Computed values

| Crystal | Symmetry | Case | Functional | Formation energy [eV] |
|---|---|---|---|---|
| Hf4SnC2As | P-6m2 | neutral C vacancy, 32-atom cell, from the pure elements | PBEsol | 3.15 |